DFT results

tetragonal Nb₅B₂Sb in #140 was studied in r²SCAN, where its average Bader volume per Nb atom equals 15.1 Å3, its average Bader volume per B atom equals 11.7 Å3 and its average Bader volume per Sb atom equals 23.5 Å3.
monoclinic Y₃HfZr₂N₆ in #12 was studied in r²SCAN, where its average Bader volume per Y atom equals 12.8 Å3, its average Bader volume per Hf atom equals 11.2 Å3, its average Bader volume per Zr atom equals 11.6 Å3 and its average Bader volume per N atom equals 14.0 Å3.